H interstitial near the amorphous Al2O3/monolayer MoS2 interface, amorphous Al2O3 layer, 5.7 Å away from interface 2, bonded to 1 oxygen when the charge is +1 and to 2 aluminum when it is -1 / HSE06+D3(BJ) (remark: one site in one model; one charge is only metastable; its depth differs with its charge; this method missed its lab check) / transition level above valence band of amorphous Al2O3 (+1/-1): 3.31 eV / transition level below conduction band of amorphous Al2O3 (+1/-1): 2.13 eV
an O vacancy with added H near the interface of amorphous Al2O3 on amorphous SiO2, 1.7 Å into the amorphous SiO2 from interface 1 / TASK (remark: one site in one model; a metastable level in HSE06; the same calculation in HSE06 missed its lab check) / transition level above valence band of amorphous Al2O3 (+1/0): 5.42 eV / transition level above valence band of amorphous Al2O3 (0/-1): 3.73 eV
N on O's site near the interface of amorphous Al2O3 on amorphous InGa3Zn2O8, 1.8 Å into the amorphous Al2O3 from interface 1, at a site bonded to 2 Al + 1 Ga / hybrid DFT (HSE06) (remark: one site in one model; this method missed its lab check) / transition level above valence band of amorphous Al2O3 (0/-1): 2.18 eV / transition level below conduction band of amorphous Al2O3 (0/-1): 3.26 eV
interface-adjacent O vacancy for o-Hf0.5Zr0.5O2(100) on a-Al2O3, 0.8 Å into the orthorhombic Hf0.5Zr0.5O2 from interface 1, at a site bonded to 1 Al + 1 Hf + 1 Zr / hybrid DFT (HSE06) (remark: one site in one model; this method missed its lab check) / transition level above valence band of amorphous Al2O3 (+1/0): 4.32 eV / transition level below conduction band of amorphous Al2O3 (+1/0): 1.12 eV
an As vacancy near the interface of Al2O3 on In0.5Ga0.5As(110), 9.1 Å into the In0.5Ga0.5As from interface 2, the lower (110) face of In0.5Ga0.5As against Al2O3, at a site bonded to 2 Ga + 2 In / hybrid DFT (HSE06) (remark: one site in one model; one charge is only metastable; this method missed its lab check) / transition level above valence band of amorphous Al2O3 (-1/-2): 4.57 eV / transition level below conduction band of amorphous Al2O3 (-1/-2): 0.87 eV